Relaxed structures from a DFT study of these cases, among others:
- dicarbonyl(cyclopentadienyl)(ethyl)ruthenium adsorbed on a full inhibitor layer of acetic acid (bound by AcOH + OH* → C2H3O2* + H2O; 3.4 per nm²) on amorphous SiO2 with 4.1 OH per nm²
- the reaction O-H* + RuCpEt(CO)2 → O-RuEt(CO)2* + CpH (RuCpEt(CO)2 = dicarbonyl(cyclopentadienyl)(ethyl)ruthenium) at a full inhibitor layer of acetic acid (bound by AcOH + OH* → C2H3O2* + H2O; 3.4 per nm²) on amorphous SiO2 with 4.1 OH per nm²
- the reaction RuCpEt(CO)2 → Ru(C5H5)Et(CO)* + CO (RuCpEt(CO)2 = dicarbonyl(cyclopentadienyl)(ethyl)ruthenium) at a full inhibitor layer of acetic acid (bound by AcOH + OH* → C2H3O2* + H2O; 3.4 per nm²) on amorphous SiO2 with 4.1 OH per nm²
- the reaction [C2H3O2]* + RuCpEt(CO)2 → [C2H3O2]Ru(C5H5)Et(CO)* + CO (RuCpEt(CO)2 = dicarbonyl(cyclopentadienyl)(ethyl)ruthenium) at a full inhibitor layer of acetic acid (bound by AcOH + OH* → C2H3O2* + H2O; 3.4 per nm²) on amorphous SiO2 with 4.1 OH per nm²
- the reaction O-H* + RuCpEt(CO)2 → O-Ru(C5H5)(CO)2* + C2H6 (RuCpEt(CO)2 = dicarbonyl(cyclopentadienyl)(ethyl)ruthenium) at a full inhibitor layer of acetic acid (bound by AcOH + OH* → C2H3O2* + H2O; 3.4 per nm²) on amorphous SiO2 with 4.1 OH per nm²
- dicarbonyl(cyclopentadienyl)(ethyl)ruthenium adsorbed on a full inhibitor layer of acetic acid (bound by AcOH + OH* → C2H3O2* + H2O; 3.4 per nm²), less one molecule per cell, on amorphous SiO2 with 4.1 OH per nm²
- the reaction O-H* + RuCpEt(CO)2 → O-RuEt(CO)2* + CpH (RuCpEt(CO)2 = dicarbonyl(cyclopentadienyl)(ethyl)ruthenium) at a full inhibitor layer of acetic acid (bound by AcOH + OH* → C2H3O2* + H2O; 3.4 per nm²), less one molecule per cell, on amorphous SiO2 with 4.1 OH per nm²
- the reaction O-H* + RuCpEt(CO)2 → O-Ru(C5H5)(CO)2* + C2H6 (RuCpEt(CO)2 = dicarbonyl(cyclopentadienyl)(ethyl)ruthenium) at a full inhibitor layer of acetic acid (bound by AcOH + OH* → C2H3O2* + H2O; 3.4 per nm²), less one molecule per cell, on amorphous SiO2 with 4.1 OH per nm²

They can include metastable forms and reference structures, such as a clean host or a free molecule. Learned potentials proposed many of the starting structures, and made any amorphous part.

A slab (C19H32O67RuSi29), relaxed in r2SCAN+rVV10 with the first 34 atoms held:
148
Lattice="12.0481 0 0 -0.1842 12.0409 0 0 0 30" pbc="T T F"
H 6.495 8.504 6
H 1.397 2.37 6.221
H 5.891 4.253 6.189
H 11.44 11.547 6.236
O 0.269 11.591 6.618
O 0.771 2.226 6.933
O 8.161 3.645 7.092
H 10.633 4.226 7.212
Si 6.606 3.958 7.436
Si 6.571 8.685 7.449
Si 0.771 0.764 7.654
O 7.192 10.182 7.744
H 2.94 4.14 7.884
Si 9.444 3.98 8.027
O 5.941 2.668 8.148
O 7.549 7.546 8.092
O 5.076 8.57 8.086
O 2.237 0.405 8.21
O 6.488 5.182 8.481
O 9.145 0.083 8.704
O 11.695 0.874 8.784
O 9.067 5.368 8.81
O 3.884 10.753 8.875
O 9.703 2.679 8.951
Si 7.654 6.183 8.968
Si 7.948 10.878 9.001
Si 3.326 0.06 9.346
Si 10.2 1.178 9.301
Si 4.285 9.267 9.312
O 8.806 9.659 9.647
O 2.968 8.441 9.835
O 6.863 11.426 10.101
O 5.329 9.28 10.562
O 2.308 11.819 10.685
Si 3.002 4.299 9.331
O 2.996 5.893 9.477
O 4.473 1.164 9.659
Si 5.353 2.52 9.658
O 4.374 3.75 9.987
O 1.794 3.583 10.142
O 7.305 6.463 10.516
Si 2.843 7.026 10.589
O 6.537 2.644 10.773
O 10.339 1.103 10.907
Si 9.203 9.477 11.213
O 1.414 6.787 11.321
O 10.688 10.004 11.477
O 11.743 3.281 11.577
O 4.138 7.038 11.585
Si 1.316 3.313 11.671
O 9.014 7.965 11.733
Si 7.108 11.481 11.711
O 9.047 3.174 11.763
Si 10.463 2.369 11.925
Si 4.976 8.404 11.923
Si 7.603 2.458 11.971
Si 7.674 7.081 11.953
Si 2.004 0.291 12.135
O 7.909 0.877 12.072
O 8.193 10.371 12.092
O 1.974 1.923 12.213
O 0.314 11.815 12.301
O 6.415 7.954 12.522
O 1.749 4.572 12.627
O 5.879 11.258 12.745
Si 1.215 6.105 12.795
Si 11.43 10.609 12.777
O 4.008 9.237 12.909
O 7.994 5.912 13.011
O 2.774 11.601 13.216
O 0.236 9.36 13.335
O 10.733 1.822 13.418
O 11.746 6.074 13.402
O 7.07 2.847 13.46
O 1.953 7.221 13.732
H 5.673 4.99 13.765
O 10.361 11.241 13.853
Si 3.35 10.287 13.963
H 4.97 6.505 14.31
Si 10.249 0.689 14.443
Si 1.144 8.494 14.361
Si 5.89 11.361 14.384
Si 8.541 5.696 14.512
O 9.206 4.234 14.606
C 5.186 5.476 14.609
O 6.148 0.856 14.819
O 8.714 1.038 14.807
Si 7.354 1.917 14.771
H 4.25 4.977 14.852
Si 11.268 6.526 14.9
O 9.681 6.811 14.874
O 2.258 9.526 14.891
O 7.161 10.445 14.918
O 4.526 10.754 14.956
O 1.009 0.367 15.19
O 0.059 7.838 15.39
H 9.408 3.901 15.512
O 1.588 4.977 15.55
O 7.355 5.941 15.614
H 9.429 9.614 15.742
C 6.067 5.508 15.816
O 10.981 0.771 15.929
O 11.484 5.345 16.045
C 0.236 0.449 16.112
O 7.197 2.796 16.139
C 7.536 10.468 16.228
C 0.633 4.744 16.252
H 8.284 8.501 16.457
C 8.658 9.528 16.508
H 3.376 6.507 16.62
H 5.437 8.226 16.808
O 5.711 5.251 16.93
O 6.985 11.176 17.034
O 9.191 3.224 17.065
C 3.374 7.454 17.137
C 8.015 2.959 17.204
C 4.452 8.367 17.229
H 1.508 3.205 17.421
H 11.748 3.213 17.39
C 0.609 3.815 17.415
C 0.566 0.179 17.542
H 9.056 9.714 17.502
H 1.642 0.219 17.687
H 0.032 11.211 17.779
C 2.267 8.008 17.858
H 1.293 7.558 17.97
C 4.039 9.479 18.013
H 0.046 0.867 18.206
H 4.634 10.352 18.233
H 0.572 4.405 18.335
C 2.682 9.247 18.4
H 6.872 1.809 18.545
C 7.308 2.809 18.498
H 6.487 3.528 18.529
H 6.404 6.712 18.742
H 6.77 9.232 18.92
H 2.084 9.9 19.017
H 7.993 2.969 19.325
Ru 3.983 7.618 19.343
C 6.094 7.277 19.623
C 3.702 5.862 19.837
C 6.894 8.559 19.771
H 7.966 8.337 19.858
O 3.489 4.759 20.1
H 6.255 6.636 20.491
H 6.609 9.118 20.665
C 3.941 8.166 21.106
O 3.906 8.53 22.199

A slab (C19H32O67RuSi29), relaxed in r2SCAN+rVV10 with the first 34 atoms held:
148
Lattice="12.0481 0 0 -0.1842 12.0409 0 0 0 30" pbc="T T F"
H 6.495 8.504 6
H 1.397 2.37 6.221
H 5.891 4.253 6.189
H 11.44 11.547 6.236
O 0.269 11.591 6.618
O 0.771 2.226 6.933
O 8.161 3.645 7.092
H 10.633 4.226 7.212
Si 6.606 3.958 7.436
Si 6.571 8.685 7.449
Si 0.771 0.764 7.654
O 7.192 10.182 7.744
H 2.94 4.14 7.884
Si 9.444 3.98 8.027
O 5.941 2.668 8.148
O 7.549 7.546 8.092
O 5.076 8.57 8.086
O 2.237 0.405 8.21
O 6.488 5.182 8.481
O 9.145 0.083 8.704
O 11.695 0.874 8.784
O 9.067 5.368 8.81
O 3.884 10.753 8.875
O 9.703 2.679 8.951
Si 7.654 6.183 8.968
Si 7.948 10.878 9.001
Si 3.326 0.06 9.346
Si 10.2 1.178 9.301
Si 4.285 9.267 9.312
O 8.806 9.659 9.647
O 2.968 8.441 9.835
O 6.863 11.426 10.101
O 5.329 9.28 10.562
O 2.308 11.819 10.685
Si 3.004 4.3 9.328
O 2.997 5.894 9.476
O 4.47 1.165 9.662
Si 5.352 2.521 9.656
O 4.375 3.751 9.987
O 1.797 3.576 10.131
O 7.312 6.461 10.52
Si 2.842 7.026 10.588
O 6.541 2.647 10.761
O 10.343 1.111 10.907
Si 9.206 9.476 11.213
O 1.412 6.789 11.315
O 10.693 10.009 11.47
O 11.744 3.295 11.558
O 4.136 7.037 11.586
Si 1.316 3.32 11.661
O 9.013 7.966 11.741
Si 7.113 11.484 11.711
O 9.044 3.182 11.765
Si 10.465 2.385 11.917
Si 4.975 8.403 11.918
Si 7.599 2.464 11.966
Si 7.671 7.081 11.962
Si 2.005 0.294 12.133
O 7.911 0.884 12.061
O 8.196 10.372 12.089
O 1.969 1.926 12.209
O 0.317 11.83 12.353
O 6.411 7.961 12.522
O 1.758 4.575 12.611
Si 1.216 6.106 12.79
Si 11.416 10.613 12.783
O 5.891 11.259 12.753
O 3.999 9.256 12.879
O 7.964 5.921 13.037
O 0.233 9.368 13.331
O 2.752 11.619 13.252
O 10.757 1.847 13.409
O 7.041 2.856 13.444
O 11.748 6.064 13.392
O 1.948 7.228 13.724
O 10.311 11.263 13.807
H 5.572 4.878 14.024
Si 3.358 10.285 13.956
H 5.123 6.544 14.329
Si 10.243 0.709 14.415
Si 1.134 8.502 14.359
Si 5.909 11.364 14.393
Si 8.538 5.7 14.531
O 9.187 4.227 14.609
O 6.137 0.864 14.82
O 8.709 1.079 14.759
Si 7.336 1.935 14.759
C 5.184 5.554 14.787
Si 11.276 6.517 14.893
O 9.693 6.805 14.859
O 2.285 9.501 14.885
O 4.541 10.74 14.946
O 7.17 10.465 14.95
H 4.195 5.235 15.108
O 0.06 7.829 15.38
H 9.405 3.891 15.508
O 1.58 4.925 15.507
H 9.543 9.627 15.628
O 7.403 5.956 15.677
O 11.034 0.831 15.849
O 11.489 5.331 16.031
C 6.109 5.616 15.959
O 7.173 2.822 16.123
O 0.086 11.035 16.068
C 0.631 4.714 16.224
C 7.725 10.568 16.196
H 8.346 8.548 16.316
C 8.783 9.543 16.407
H 3.172 7.405 16.453
C 11.467 11.898 16.575
O 7.381 11.412 16.984
O 9.176 3.158 17.071
O 5.791 5.436 17.102
C 7.991 2.933 17.198
H 1.502 3.183 17.41
H 11.748 3.18 17.354
C 0.601 3.791 17.393
H 1.508 9.297 17.404
H 9.222 9.655 17.394
H 3.86 10.549 17.35
C 2.779 7.465 17.456
C 11.393 0.023 18.037
C 1.884 8.447 17.954
H 10.32 0.12 18.209
H 0.546 4.393 18.304
H 11.858 0.948 18.382
H 3.706 5.685 18.436
O 6.744 8.302 18.417
C 3.981 10.624 18.432
H 6.804 1.792 18.509
C 7.268 2.781 18.483
H 6.47 3.524 18.515
C 3.044 6.533 18.513
H 3.183 0.506 18.584
H 4.98 11.022 18.613
H 11.618 11.223 18.588
C 5.63 8.415 18.693
H 1.92 11.18 18.854
C 2.934 11.546 19.03
Ru 3.847 8.59 19.134
H 7.948 2.912 19.319
C 1.61 8.151 19.313
C 2.327 6.955 19.655
H 0.957 8.707 19.968
H 3.055 11.662 20.11
H 2.326 6.472 20.62
C 4.314 9.218 20.807
O 4.596 9.6 21.858

A slab (C19H32O67RuSi29), relaxed in r2SCAN+rVV10 with the first 34 atoms held:
148
Lattice="12.0481 0 0 -0.1842 12.0409 0 0 0 30" pbc="T T F"
H 6.495 8.504 6
H 1.397 2.37 6.221
H 5.891 4.253 6.189
H 11.44 11.547 6.236
O 0.269 11.591 6.618
O 0.771 2.226 6.933
O 8.161 3.645 7.092
H 10.633 4.226 7.212
Si 6.606 3.958 7.436
Si 6.571 8.685 7.449
Si 0.771 0.764 7.654
O 7.192 10.182 7.744
H 2.94 4.14 7.884
Si 9.444 3.98 8.027
O 5.941 2.668 8.148
O 7.549 7.546 8.092
O 5.076 8.57 8.086
O 2.237 0.405 8.21
O 6.488 5.182 8.481
O 9.145 0.083 8.704
O 11.695 0.874 8.784
O 9.067 5.368 8.81
O 3.884 10.753 8.875
O 9.703 2.679 8.951
Si 7.654 6.183 8.968
Si 7.948 10.878 9.001
Si 3.326 0.06 9.346
Si 10.2 1.178 9.301
Si 4.285 9.267 9.312
O 8.806 9.659 9.647
O 2.968 8.441 9.835
O 6.863 11.426 10.101
O 5.329 9.28 10.562
O 2.308 11.819 10.685
Si 3.005 4.298 9.33
O 3.004 5.893 9.473
O 4.473 1.163 9.658
Si 5.354 2.518 9.658
O 4.375 3.747 9.989
O 1.794 3.588 10.142
O 7.311 6.458 10.516
Si 2.846 7.025 10.585
O 6.54 2.637 10.771
O 10.343 1.108 10.908
Si 9.199 9.481 11.214
O 1.411 6.784 11.307
O 10.68 10.021 11.476
O 11.746 3.284 11.584
O 4.134 7.036 11.588
Si 1.319 3.314 11.672
O 9.021 7.967 11.73
Si 7.104 11.483 11.713
O 9.047 3.176 11.767
Si 10.464 2.372 11.928
Si 7.681 7.083 11.949
Si 4.978 8.401 11.926
Si 7.604 2.455 11.972
Si 2.006 0.292 12.136
O 7.919 0.875 12.075
O 8.181 10.365 12.092
O 1.976 1.924 12.211
O 0.316 11.817 12.309
O 6.418 7.948 12.512
O 1.756 4.574 12.627
O 5.874 11.279 12.749
Si 1.217 6.106 12.782
Si 11.417 10.622 12.781
O 4.005 9.245 12.896
O 8.004 5.92 13.012
O 2.779 11.607 13.216
O 0.208 9.362 13.342
O 10.73 1.829 13.425
O 11.755 6.066 13.403
O 7.06 2.848 13.456
O 1.951 7.23 13.715
H 5.463 4.922 13.946
O 10.346 11.256 13.852
Si 3.357 10.29 13.957
Si 1.137 8.501 14.349
Si 5.894 11.362 14.392
Si 10.24 0.701 14.454
Si 8.553 5.691 14.509
O 9.213 4.227 14.609
H 4.132 5.957 14.551
O 6.154 0.857 14.843
O 8.716 1.079 14.837
Si 7.342 1.936 14.778
C 5.063 5.459 14.808
Si 11.288 6.514 14.904
O 9.702 6.792 14.887
O 2.252 9.532 14.877
O 7.187 10.467 14.893
O 4.527 10.753 14.957
O 1.011 0.37 15.182
C 6.063 6.443 15.313
O 0.077 7.826 15.393
H 9.431 3.89 15.505
O 7.306 5.891 15.55
H 4.875 4.712 15.585
O 1.633 5.005 15.592
O 5.858 7.597 15.56
H 9.39 9.574 15.753
O 10.985 0.76 15.935
O 11.508 5.32 16.036
C 0.238 0.418 16.105
O 7.129 2.84 16.133
C 0.656 4.714 16.239
C 7.458 10.364 16.223
H 3.14 7.157 16.339
H 8.241 8.434 16.437
C 8.608 9.461 16.504
O 6.799 10.949 17.048
O 9.126 3.248 17.074
C 7.922 3.129 17.179
H 11.741 3.102 17.237
C 3.016 7.733 17.243
H 4.814 9.038 17.249
H 1.499 3.094 17.32
C 0.598 3.702 17.332
C 0.571 0.082 17.522
H 8.984 9.643 17.507
H 1.641 0.19 17.685
C 3.892 8.737 17.721
H 0.122 11.073 17.684
H 6.209 6.823 18.09
H 1.058 6.989 18.054
H -0.006 0.682 18.221
C 1.91 7.643 18.152
H 0.535 4.224 18.29
H 6.49 4.187 18.299
C 7.151 3.328 18.434
H 6.511 2.464 18.618
O 3.743 4.065 18.847
C 3.367 9.249 18.935
C 3.789 5.207 19.022
C 5.973 6.974 19.147
H 6.368 9.122 19.097
C 2.13 8.571 19.197
H 7.823 3.506 19.267
Ru 3.816 7.035 19.261
H 3.806 10.03 19.536
H 7.737 8.14 19.601
H 6.344 6.107 19.695
C 6.646 8.234 19.667
H 1.484 8.736 20.045
H 6.402 8.422 20.715
C 4.011 6.833 21.091
O 4.126 6.716 22.231

A slab (C10H22O65Si29), relaxed in r2SCAN+rVV10 with the first 34 atoms held:
126
Lattice="12.0481 0 0 -0.1842 12.0409 0 0 0 27.5" pbc="T T F"
H 6.495 8.504 6
H 1.397 2.37 6.221
H 5.891 4.253 6.189
H 11.44 11.547 6.235
O 0.269 11.591 6.618
O 0.771 2.226 6.933
O 8.161 3.645 7.092
H 10.633 4.226 7.212
Si 6.606 3.958 7.436
Si 6.571 8.685 7.449
Si 0.771 0.764 7.654
O 7.192 10.182 7.743
H 2.94 4.14 7.884
Si 9.444 3.98 8.027
O 5.941 2.668 8.148
O 7.549 7.546 8.092
O 5.076 8.57 8.086
O 2.237 0.405 8.21
O 6.488 5.182 8.481
O 9.145 0.083 8.704
O 11.695 0.874 8.784
O 9.067 5.368 8.81
O 3.884 10.753 8.875
O 9.703 2.679 8.951
Si 7.654 6.183 8.968
Si 7.948 10.878 9
Si 3.326 0.06 9.347
Si 10.2 1.178 9.301
Si 4.285 9.267 9.312
O 8.806 9.659 9.647
O 2.968 8.441 9.835
O 6.863 11.426 10.101
O 5.329 9.28 10.562
O 2.308 11.819 10.685
Si 3.004 4.296 9.329
O 3 5.891 9.474
O 4.473 1.164 9.659
Si 5.353 2.519 9.656
O 4.375 3.749 9.989
O 1.797 3.574 10.136
O 7.307 6.46 10.515
Si 2.844 7.025 10.584
O 6.543 2.645 10.762
O 10.338 1.104 10.908
Si 9.199 9.482 11.215
O 1.408 6.785 11.302
O 10.685 10.004 11.486
O 11.747 3.279 11.574
O 4.133 7.038 11.586
Si 1.32 3.307 11.666
O 9.013 7.968 11.733
Si 7.103 11.487 11.712
O 9.05 3.179 11.762
Si 10.464 2.372 11.923
Si 7.674 7.083 11.95
Si 4.975 8.403 11.927
Si 7.603 2.466 11.966
Si 2.001 0.285 12.137
O 7.907 0.884 12.076
O 8.188 10.376 12.091
O 1.974 1.918 12.215
O 0.307 11.818 12.302
O 6.413 7.947 12.52
O 1.755 4.572 12.613
O 5.871 11.274 12.743
Si 1.213 6.102 12.775
Si 11.418 10.62 12.786
O 4.009 9.243 12.906
O 7.995 5.918 13.01
O 2.756 11.587 13.225
O 10.734 1.832 13.421
O 7.057 2.874 13.445
O 11.748 6.066 13.389
O 0.222 9.376 13.364
O 1.948 7.224 13.709
H 5.402 5.266 13.804
O 10.337 11.258 13.845
Si 3.356 10.281 13.973
Si 10.226 0.704 14.441
Si 1.145 8.491 14.358
Si 5.887 11.382 14.385
Si 8.544 5.692 14.508
O 9.204 4.227 14.607
H 4.101 6.097 14.71
O 6.128 0.886 14.806
O 8.7 1.089 14.806
Si 7.33 1.949 14.759
C 5.059 5.59 14.789
Si 11.281 6.511 14.891
O 9.697 6.796 14.871
O 2.273 9.501 14.904
O 7.174 10.498 14.908
O 4.524 10.772 14.96
O 0.974 0.285 15.223
H 4.954 4.686 15.392
C 6.076 6.487 15.411
O 0.079 7.812 15.394
H 9.433 3.896 15.5
O 1.591 4.927 15.52
O 7.315 5.887 15.563
H 9.416 9.567 15.687
O 5.894 7.599 15.812
O 10.951 0.764 15.932
O 11.487 5.306 16.014
C 0.186 0.381 16.129
O 7.128 2.835 16.13
C 0.62 4.668 16.187
C 7.578 10.514 16.211
H 8.206 8.524 16.414
C 8.655 9.518 16.466
O 7.09 11.26 17.022
O 9.13 3.218 17.075
H 1.437 3.021 17.245
C 7.929 3.082 17.178
H 11.684 3.067 17.183
C 0.552 3.65 17.276
H 9.085 9.679 17.451
C 0.477 0.069 17.561
H 1.55 0.034 17.723
H -0.131 11.126 17.781
H -0.006 0.785 18.224
H 0.502 4.168 18.236
H 6.415 3.98 18.348
C 7.168 3.197 18.454
H 6.64 2.261 18.639
H 7.841 3.428 19.274

A slab (C10H22O65Si29), relaxed in r2SCAN+rVV10 with the first 34 atoms held:
126
Lattice="12.0481 0 0 -0.1842 12.0409 0 0 0 27.5" pbc="T T F"
H 6.495 8.504 6
H 1.397 2.37 6.221
H 5.891 4.253 6.189
H 11.44 11.547 6.235
O 0.269 11.591 6.618
O 0.771 2.226 6.933
O 8.161 3.645 7.092
H 10.633 4.226 7.212
Si 6.606 3.958 7.436
Si 6.571 8.685 7.449
Si 0.771 0.764 7.654
O 7.192 10.182 7.743
H 2.94 4.14 7.884
Si 9.444 3.98 8.027
O 5.941 2.668 8.148
O 7.549 7.546 8.092
O 5.076 8.57 8.086
O 2.237 0.405 8.21
O 6.488 5.182 8.481
O 9.145 0.083 8.704
O 11.695 0.874 8.784
O 9.067 5.368 8.81
O 3.884 10.753 8.875
O 9.703 2.679 8.951
Si 7.654 6.183 8.968
Si 7.948 10.878 9
Si 3.326 0.06 9.347
Si 10.2 1.178 9.301
Si 4.285 9.267 9.312
O 8.806 9.659 9.647
O 2.968 8.441 9.835
O 6.863 11.426 10.101
O 5.329 9.28 10.562
O 2.308 11.819 10.685
Si 2.998 4.296 9.33
O 2.987 5.89 9.476
O 4.474 1.165 9.661
Si 5.354 2.523 9.662
O 4.371 3.75 9.986
O 1.791 3.573 10.137
O 7.31 6.447 10.523
Si 2.838 7.026 10.586
O 6.529 2.657 10.79
O 10.323 1.092 10.91
Si 9.217 9.482 11.208
O 1.403 6.793 11.309
O 10.71 9.988 11.472
O 11.74 3.259 11.574
O 4.132 7.036 11.582
Si 1.313 3.304 11.667
O 9.008 7.972 11.72
Si 7.109 11.472 11.711
O 9.045 3.173 11.775
Si 10.455 2.357 11.925
Si 7.666 7.095 11.95
Si 4.963 8.409 11.923
Si 7.593 2.468 11.992
Si 2.005 0.286 12.138
O 7.87 0.88 12.093
O 8.23 10.397 12.087
O 1.976 1.919 12.216
O 0.312 11.815 12.304
O 6.405 7.967 12.514
O 1.729 4.573 12.614
O 5.884 11.184 12.729
Si 1.198 6.107 12.779
Si 11.438 10.6 12.778
O 3.973 9.237 12.888
O 7.987 5.978 13.067
O 2.761 11.592 13.227
O 0.244 9.355 13.348
O 10.705 1.831 13.431
O 11.729 6.094 13.386
O 7.112 2.868 13.498
O 1.955 7.206 13.72
O 10.364 11.239 13.845
Si 3.346 10.273 13.97
H 4.416 6.079 14.05
Si 10.231 0.678 14.445
H 5.81 5.013 14.372
Si 1.163 8.483 14.363
Si 5.888 11.314 14.366
Si 8.361 6.09 14.639
O 6.107 0.836 14.721
O 8.701 1.027 14.818
Si 7.324 1.873 14.777
C 5.138 5.756 14.8
O 9.706 6.985 14.826
Si 11.255 6.568 14.879
O 2.263 9.513 14.91
O 7.182 10.468 14.935
O 4.518 10.748 14.954
O 1.012 0.405 15.207
O 8.665 4.621 15.201
C 5.836 6.965 15.353
O 0.104 7.822 15.409
O 1.483 4.87 15.525
O 7.201 6.905 15.453
H 4.564 5.309 15.612
O 5.268 7.945 15.74
O 10.966 0.745 15.93
H 9.434 9.753 15.864
H 8.287 4.357 16.049
O 11.389 5.347 15.989
C 0.219 0.407 16.114
H 4.441 2.545 16.07
O 7.23 2.674 16.192
C 0.492 4.664 16.181
C 7.5 10.565 16.26
C 8.659 9.706 16.628
H 8.309 8.673 16.659
C 6.246 3.253 16.94
C 4.965 2.494 17.029
O 6.881 11.28 17.007
H 11.513 3.07 17.14
H 5.164 1.44 17.224
H 1.253 3.035 17.312
C 0.367 3.665 17.283
C 0.517 0.02 17.525
O 6.492 4.298 17.479
H 9.036 9.999 17.603
H -0.073 11.059 17.69
H 1.406 12.035 17.685
H 4.345 2.933 17.806
H 0.021 0.687 18.228
H 0.258 4.194 18.232

A slab (C19H32O67RuSi29), relaxed in r2SCAN+rVV10 with the first 34 atoms held:
148
Lattice="12.0481 0 0 -0.1842 12.0409 0 0 0 30" pbc="T T F"
H 6.495 8.504 6
H 1.397 2.37 6.221
H 5.891 4.253 6.189
H 11.44 11.547 6.235
O 0.269 11.591 6.618
O 0.771 2.226 6.933
O 8.161 3.645 7.092
H 10.633 4.226 7.212
Si 6.606 3.958 7.436
Si 6.571 8.685 7.449
Si 0.771 0.764 7.654
O 7.192 10.182 7.744
H 2.94 4.14 7.884
Si 9.444 3.98 8.027
O 5.941 2.668 8.148
O 7.549 7.546 8.092
O 5.076 8.57 8.086
O 2.237 0.405 8.21
O 6.488 5.182 8.481
O 9.145 0.083 8.704
O 11.695 0.874 8.784
O 9.067 5.368 8.81
O 3.884 10.753 8.875
O 9.703 2.679 8.951
Si 7.654 6.183 8.968
Si 7.948 10.878 9.001
Si 3.326 0.06 9.346
Si 10.2 1.178 9.301
Si 4.285 9.267 9.312
O 8.806 9.659 9.647
O 2.968 8.441 9.835
O 6.863 11.426 10.101
O 5.329 9.28 10.562
O 2.308 11.819 10.685
Si 3.001 4.3 9.33
O 2.978 5.892 9.484
O 4.466 1.168 9.661
Si 5.351 2.522 9.66
O 4.377 3.757 9.984
O 1.8 3.567 10.137
O 7.325 6.447 10.526
Si 2.834 7.03 10.593
O 6.514 2.629 10.799
O 10.329 1.101 10.906
Si 9.221 9.472 11.207
O 1.403 6.8 11.324
O 11.737 3.281 11.549
O 10.708 10.009 11.465
O 4.136 7.038 11.579
O 9.025 3.186 11.728
Si 1.309 3.318 11.664
O 9.026 7.963 11.726
Si 7.118 11.466 11.71
Si 10.443 2.388 11.895
Si 4.98 8.405 11.919
Si 7.595 2.457 11.987
Si 7.688 7.073 11.967
Si 2.005 0.29 12.135
O 7.889 0.871 12.115
O 8.224 10.379 12.081
O 1.966 1.925 12.221
O 0.315 11.833 12.376
O 6.42 7.962 12.507
O 1.738 4.579 12.614
O 5.89 11.175 12.721
Si 1.193 6.114 12.796
Si 11.403 10.614 12.792
O 3.986 9.244 12.875
O 7.995 5.947 13.07
O 2.751 11.618 13.255
O 10.665 1.882 13.4
O 11.738 6.055 13.425
O 0.207 9.371 13.363
O 7.126 2.857 13.499
O 1.93 7.224 13.74
O 10.296 11.294 13.796
H 4.461 6.443 13.904
Si 3.36 10.274 13.959
H 5.667 5.192 14.274
Si 10.28 0.728 14.446
Si 1.127 8.508 14.385
Si 5.931 11.283 14.361
O 6.205 0.802 14.708
C 5.068 6.002 14.692
Si 8.34 5.955 14.67
Si 7.378 1.884 14.781
Si 11.268 6.518 14.929
O 9.705 6.83 14.906
O 2.271 9.523 14.888
O 7.224 10.429 14.907
O 4.533 10.766 14.936
O 8.793 1.132 14.976
H 4.503 2.892 15.068
O 8.474 4.51 15.274
H 4.362 5.613 15.426
O 7.219 6.917 15.422
C 5.878 7.08 15.355
O 0.08 7.819 15.414
O 11.306 0.896 15.712
O 1.671 4.837 15.682
O 5.377 8.06 15.84
H 9.535 9.857 15.945
H 1.747 1.483 16.031
O 11.581 5.391 16.095
O -0.112 10.879 16.13
C 0.205 0.031 16.183
O 7.039 2.632 16.243
C 4.607 2.905 16.158
C 7.524 10.504 16.247
H 4.501 1.875 16.501
C 5.947 3.401 16.526
C 0.813 5.115 16.482
H 8.417 8.623 16.492
H 3.844 3.556 16.577
C 8.695 9.671 16.616
C 1.377 0.756 16.757
H 2.152 0.045 17.032
O 6.875 11.202 16.984
O 6.201 4.463 17.072
H 3.118 7.767 17.349
H 3.849 10.156 17.292
Ru 8.356 4.116 17.353
H 1.054 1.322 17.632
C 9.971 3.332 17.619
H 8.978 9.866 17.646
H 1.738 8.812 17.71
O 10.952 2.795 17.891
C 1.015 5.252 17.952
C 9.079 5.598 18.097
C 2.715 8.481 18.072
H 1.977 4.84 18.246
H 1.002 6.322 18.178
C 3.666 9.657 18.243
H 0.204 4.793 18.512
O 9.546 6.542 18.559
H 4.638 9.333 18.618
H 7.425 1.234 18.755
H 2.562 7.958 19.019
H 3.266 10.389 18.95
C 7.016 2.161 19.134
C 7.781 3.403 19.348
H 4.919 1.656 19.423
C 5.719 2.383 19.48
H 8.71 3.296 19.908
C 6.799 4.346 19.922
C 5.586 3.74 19.976
H 7.028 5.357 20.231
H 4.666 4.186 20.328
